Calculated properties

Task: estimate the ωB97M-V/SMD//B3LYP-D4 with no outer waters result for [PtCl(H₂O)₃]+ in water (square planar, S = 0).
Answer: Pt–Cl Wiberg bond index 0.59, lowest Pt–H2O bond order (Wiberg) 0.28 and largest Wiberg index between platinum and any aqua ligand 0.37